At the r2SCAN level, SrHfV2O8 (strontium hafnium vanadium oxide) (space group C2/m, #12) (ε_[001] = -0.75%, uniaxial) shows an E_strain of 0.240 meV/atom and a uniaxial stress (+ tensile, − compressive) of -0.657 GPa.

According to r2SCAN, Al2TiO5 (space group Cmcm) (on the lattice of Sc2TiO5) has a computed direct gap Eg,dir of 3.228 eV.

At the LDA level, AlSBr (space group Pmn2_1, #31) shows a formation energy from the elements of -1.3 eV/atom.

According to r2SCAN, Ag2MgGeS2Se2 (space group Fmm2) (remark: doubtful) has a mh* (harmonic average over directions) of 0.395 m_0.

At the HSE06 level, RbAsCl3F (space group P1, #1) ((001)-plane biaxial strain: -4.5%, cell clamped out of plane) shows a computed energy band gap of 4.5 eV.

At the r2SCAN+rVV10 level, Al3InSi2O10 (space group Pnn2, #34) shows a computed energy band gap of 4.8 eV.

At the HSE06 level, Ba2AuO2I (space group R-3m) shows a computed energy band gap of 3.4 eV.

At the r2SCAN+rVV10+SOC level, Ta3Mn3Ir3Al2Tl (space group Imm2, #44) (biaxially strained by -1.5% in the (001) plane) shows a volume per atom of 14 A^3/atom.

According to PBEsol, In2NAs (space group R3m) (remark: doubtful) has a phonon-limited in-plane resistivity ρab at room temperature of 56.35 μΩ·cm, a phonon-limited resistivity along the c axis at room temperature of 113.5 μΩ·cm, an EPC constant λ of 0.297 and an electron mean free path at room temperature of 8.449 nm.

At the r2SCAN level, Li2HgPbO4 (space group I-42m) (remark: doubtful: it relaxed to a cell whose proportions differ from the given one's by over 8%) shows an average electron effective mass of 0.21 m_0.

At the PET-OMat-S (machine-learned potential) level, CdAlPSe (space group R3m, #160) shows an elastic constant C44 of 25.78 GPa, a Hill-averaged Poisson ratio of 0.293, a polycrystalline P-wave velocity of 4.853 km/s, a vt (polycrystal) of 2.626 km/s and an elastic-constant Debye temperature TD of 300.1 K.

At the r2SCAN level, intermetallic Ta3W6NbMo2 (space group Immm, #71) (remark: without LO-TO splitting) shows a highest phonon wavenumber at q = 0 (without LO–TO splitting) of 260 cm-1.

At the PET-MAD-S 1.6+D3(BJ) (machine-learned potential) level, FrBrCl (space group C2/m, #12) (under an applied pressure of 1 GPa) shows a volume per atom of 38 A^3/atom.

At the MS-B86bl level, Al2NP (space group Pmn2_1, #31) shows a formation energy from the elements of -0.7 eV/atom.

At the PBEsol level, intermetallic Ir7In (space group Fm-3m, #225) (remark: without LO-TO splitting) shows a highest phonon wavenumber at q = 0 (without LO–TO splitting) of 233 cm-1.

At the LDA level, LuScInF7 (lutetium scandium indium fluoride) (space group Amm2, #38) (remark: doubtful: it includes the strain energy of another functional's geometry) shows a formation energy from the elements of -3.7 eV/atom.

At the HSE06 level, ZnScS2 (space group R-3m) shows a lowest ω_opt(Γ) (< 0 if imaginary) of 79.87 cm-1.

According to vdW-DF2, intermetallic NbRu (space group Pmmn, #59) has a density of states within about 0.2 eV of the Fermi energy of 1.319 states/eV per atom and a mean Fermi velocity ⟨vF⟩ of 3.627 10⁵ m/s.

According to HISS, CaAgMgSi2 (calcium silver magnesium silicide) (space group I-4m2, #119) (with the lattice vectors of CaAgZnSi2) (remark: without LO-TO splitting) has a highest phonon wavenumber at q = 0 (without LO–TO splitting) of 536 cm-1.

According to HSE06, CdInAsS (space group R3m, #160) (ε_[0001] = -1.5%, uniaxial) has a computed direct gap Eg,dir of 0.958 eV, an E_strain of 1.731 meV/atom and a uniaxial stress (+ tensile, − compressive) of -1.274 GPa.

According to HSE06, intermetallic MgHfAg4 (space group Cmmm, #65) (under an applied pressure of 1.5 GPa) (remark: without LO-TO splitting) has a highest phonon wavenumber at q = 0 (without LO–TO splitting) of 233 cm-1.

According to PBEsol, LiGaTe2 (lithium gallium telluride) (space group P3m1, #156) has a density of states within about 0.2 eV of the Fermi energy of 0.264 states/eV per atom and a mean Fermi velocity ⟨vF⟩ of 4.082 10⁵ m/s.

According to PET-MAD-S 1.6 (machine-learned potential), intermetallic PtAuAgZn (space group P4mm, #99) has a Hill shear modulus of 37.72 GPa, an aggregate Young's modulus Y (VRH) of 102.8 GPa, an elastic constant C11 of 183.3 GPa, an elastic constant C12 of 88.09 GPa, an elastic constant C13 of 108.5 GPa and an elastic constant C33 of 145.9 GPa.

Experimentally, unstrained PbCl2 (orthorhombic, Pnma) has a band gap of 4.88 eV (298 K). At the HSE06 level, PbCl2 (lead chloride) (space group P2_1/m, #11) ((100)-plane biaxial strain: +1.5%, cell clamped out of plane) (remark: doubtful: the k-points may have missed a band edge, or a crossing of bands) shows a computed direct gap Eg,dir of 4.715 eV.

At the GFN1-xTB (tight binding) level, PbSe2 (lead selenide) (space group Pa-3, #205) (biaxially strained by -1.2% in the (111) plane) shows an E_strain of 1.760 meV/atom and a ⟨σ∥⟩ (tension positive) of -0.831 GPa.

According to PET-OMAD-S (machine-learned potential), Sr6Te2S3Se (space group C2, #5) has a formation energy from the elements of -2.0 eV/atom.

At the PBEsol level, NaAlSbH (space group P6_3mc, #186) (with the lattice vectors of NaAlAsH) (remark: without LO-TO splitting) shows a highest phonon wavenumber at q = 0 (without LO–TO splitting) of 1663 cm-1.

According to r2SCAN, Ga5P4As (space group Imm2) has a theoretical density of 4.387 g/cm3, an average nearest-neighbour interatomic distance of 2.367 Å, a lattice parameter a of 3.886 Å, a b of 19.42 Å, a unit cell dimension c of 5.490 Å and a Ga-site bond length averaged over the 4 nearest neighbours of 2.379 Å.

At the HSE06 level, Ge3Si (space group P-4m2) shows a computed direct gap Eg,dir of 1.226 eV.

At the r2SCAN level, intermetallic Mg5PdGa (space group P4/mmm, #123) shows a formation energy from the elements of -0.3 eV/atom.

According to PET-MAD-S 1.6+D3(BJ) (machine-learned potential), Rb5AuI4 (rubidium gold iodide) (space group I4/mmm, #139) has a Hill shear modulus of 6.14 GPa, an aggregate Young's modulus Y (VRH) of 15.57 GPa, an elastic constant C11 of 19.55 GPa, an elastic constant C12 of 12.94 GPa, an elastic constant C13 of 1.16 GPa and an elastic constant C33 of 31.16 GPa.

According to SOGGA11, Fe2P-type Pd2Ge (biaxially strained by +1% in the (0001) plane) has a density of states within about 0.2 eV of the Fermi energy of 0.259 states/eV per atom, an E_strain of 1.081 meV/atom and a ⟨σ∥⟩ (tension positive) of 1.309 GPa.